Simulation summary

[linear response in r2SCAN] Y3Au7Ga4 in C2/m, monoclinic: λep (r2SCAN) = 0.78